[r2SCAN+SOC] Nb-W-Mo compound Nb₃WMo₆ [Amm2, no. 38] (remark: doubtful: it includes the strain energy of another functional's geometry): energy of mixing from W2Mo3 and Nb2Mo3 in the I4/mmm structure = -13.16 meV/atom